Calculated properties

r2SCAN+rVV10 predicts that a free-standing (100) film of 8 cation layers cut from polar orthorhombic (Pmn21) HfO2 (indexed on a 3.4 × 5.1 × 3.8 Å cell, bare) (remark: not checked against measurements) has an E$_{surf}$ (mean of both faces) of 2.2 J m-2, a total energy relative to the bulk m-phase (P21/c) of 776.7 meV per cation, a polymorph energy of the bulk from which the slab was cut, measured from the monoclinic (P21/c) bulk of 109.9 meV per cation and an absolute vacuum-level difference between the two surfaces of 0.01 eV.
HSE06 on r2SCAN+rVV10 geometries gives a free-standing (001) film of 7 cation layers cut from monoclinic (P21/c) Hf0.5Zr0.5O2 (Hf and Zr in alternate planes, bare) (remark: not checked against measurements) an E$_{surf}$ (mean of both faces) of 1.5 J m-2, a total energy relative to the bulk m-phase (P21/c) of 366.4 meV per cation, a polymorph energy of the bulk from which the slab was cut, measured from the monoclinic (P21/c) bulk of 0.1 meV per cation and an absolute vacuum-level difference between the two surfaces of 0.11 eV.
LDA on r2SCAN+rVV10 geometries gives a free-standing (001) slab of tetragonal (P42/nmc) ZrO$_{2}$ with 6 cation layers (3.6 × 3.6 × 5.2 Å cell setting, +3% equibiaxial strain, adsorbate-free, no symmetry breaking allowed) (remark: not checked against measurements; keeps its phase only while its symmetry is held) an E$_{surf}$ (mean of both faces, relative to the equally strained crystal) of 1.6 J m-2, an E$_{rel}$ (ref. bulk m-phase, P21/c, at zero strain) of 683.1 meV per cation and an absolute vacuum-level difference between the two surfaces of 0.00 eV.
one-shot HSE06 on r2SCAN+rVV10 orbitals and geometries predicts that a free-standing (100) film of 8 cation layers cut from body-centred tetragonal (P42/mnm) GaN (indexing cell: 5.5 × 5.5 × 3.2 Å, adsorbates: none) (remark: not checked against measurements) has an E$_{surf}$ (mean of both faces) of 1.2 J m-2, a total energy with respect to the bulk wurtzite structure (space group P63mc) of 267.4 meV per cation and an energy of the crystal that it was cut from relative to the bulk wurtzite (P63mc) phase of 104.0 meV per cation.
optB88-vdW//rev-vdW-DF2 predicts that a (11$\bar{2}$1) slab of NbSi$_{2}$ in P6$_{4}$22, No. 181 (outer planes as cut: NbSi/Si/Si/NbSi at depths of 0.0/0.1/1.5/1.6 Å) (remark: not checked against measurements) has an E$_{surf}$ of 2.5 J m-2.
PBEsol on r2SCAN+rVV10 geometries predicts that a free-standing brookite TiO$_{2}$ nanosheet with (100) faces and 6 cation layers (each surface loses 1 O per 28 Å² cell and gains 2 Cl per O lost, hkl referred to a 9.2 × 5.4 × 5.1 Å cell) (remark: not checked against measurements) has an E$_{surf}$ (mean of both faces, relative to the crystal and free HCl and H2O at 0 K) of 0.6 J m-2, a reaction energy ΔE$_{r}$ of the pristine film with HCl, releasing H$_{2}$O, per O replaced by 2 Cl (negative if favourable) of -0.639 eV and an absolute vacuum-level difference between the two surfaces of 0.00 eV.
r2SCAN on r2SCAN+rVV10 geometries predicts that a freestanding MgO thin film with (210) surfaces and 16 cation layers derived from the Fm-3m rocksalt structure (4 adsorbed H$_{2}$O per face in a 2×1 cell (39 Å²)) (remark: the same calculation in r2SCAN+rVV10 missed its lab check) has an E$_{surf}$ (mean of both faces, relative to the crystal and free H2O at 0 K) of -0.6 J m-2 and a ΔE$_{ads}$ per H$_{2}$O vs. the bare slab (exothermic if negative) of -1.507 eV.
r2SCAN+rVV10 predicts that a freestanding (111)-oriented cubic fluorite CeO$_{2}$ (Fm-3m) film 5 cation layers thick (adsorbate density 3 H$_{2}$O/51 Å² on each face) (remark: this method missed its lab check) has an E$_{surf}$ (mean of both faces, relative to the crystal and free H2O at 0 K) of 0.3 J m-2 and a ΔE$_{ads}$ per H$_{2}$O vs. the bare slab (exothermic if negative) of -0.808 eV.
r2SCAN+rVV10//rev-vdW-DF2 predicts that a (101) slab of TiAl$_{3}$ in I4/mmm, No. 139 (outer planes as cut: Ti/Al/Al/Al at depths of 0.0/0.9/1.8/2.6 Å, axes: 3.8 × 3.8 × 8.6 Å) (remark: not checked against measurements) has an E$_{surf}$ (at mid-range chemical potentials) of 3.0 J m-2.
RPBE//rev-vdW-DF2 gives a (111) slab of ZrSi$_{2}$ in Cmcm, No. 63 (outer planes as cut: Zr/Si/Si2/Si at depths of 0.0/0.1/0.9/1.7 Å, axes: 3.7 × 14.8 × 3.7 Å) (remark: not checked against measurements) an E$_{surf}$ of 1.5 J m-2.
optB88-vdW//rev-vdW-DF2 predicts that a (110) slab of AlCu in C2/m, No. 12 (outer planes as cut: Al/Cu/Cu/Cu at depths of 0.0/0.2/0.6/1.0 Å, axes: 12.1 × 4.1 × 6.9 Å) (remark: not checked against measurements) has an E$_{surf}$ (at mid-range chemical potentials) of 1.5 J m-2.
one-shot HSE06 on r2SCAN+rVV10 orbitals and geometries gives a freestanding (10$\bar{1}$0)-oriented α-Al$_{2}$O$_{3}$ (corundum structure, R$\bar{3}$c) film 9 cation layers thick (indexing cell: 4.8 × 4.8 × 13.0 Å, adsorbates: none) (remark: not checked against measurements) an E$_{surf}$ (mean of both faces) of 2.2 J m-2 and an energy relative to the bulk α (corundum, R-3c) phase of 475.7 meV per cation.
r2SCAN+rVV10 predicts that a free-standing rutile (P42/mnm) GeO$_{2}$(101) slab with 6 cation layers (unpassivated) (remark: not checked against measurements) has an E$_{surf}$ (mean of both faces) of 2.1 J m-2, an E − E$_{bulk}$(rutile, P42/mnm) of 497.4 meV per cation and an absolute vacuum-level difference between the two surfaces of 0.01 eV.
r2SCAN+rVV10 gives a free-standing (01-11) film of 3 cation layers cut from hexagonal (P-3m1) La2O3 (indexing cell: 3.9 × 3.9 × 6.1 Å, adsorbates: none) (remark: not checked against measurements) an E$_{surf}$ (mean of both faces) of 0.9 J m-2, an energy relative to the bulk hexagonal (P-3m1) phase of 536.7 meV per cation and an absolute vacuum-level difference between the two surfaces of 0.00 eV.
PBEsol on r2SCAN+rVV10 geometries predicts that the 4-cation-layer free-standing (0001) slab of hexagonal wurtzite AlN (P63mc) ((2×2) surface cell of 33 Å², F⁻ added to the positive face and H⁺ to the negative face, 3 of each) (remark: not checked against measurements) has an E$_{surf}$ (mean of both faces, relative to the crystal and free HF at 0 K) of 0.0 J m-2 and an energy relative to bulk wurtzite (P63mc) and isolated HF at 0 K of -10.3 meV per cation.
r2SCAN+rVV10 gives a free-standing rutile (P42/mnm) SnO$_{2}$(101) slab with 6 cation layers (1 O replaced by NH on each surface per 27 Å² cell) (remark: not checked against measurements) an E$_{surf}$ (mean of both faces, relative to the crystal and free NH3 and H2O at 0 K) of 2.2 J m-2, an energy relative to the bulk rutile (P42/mnm) phase and free NH3 and H2O at 0 K of 620.2 meV per cation and a total-energy change per substitution of NH for O on the bare film, with uptake of NH$_{3}$ and release of H$_{2}$O (negative when energetically favoured) of 0.443 eV.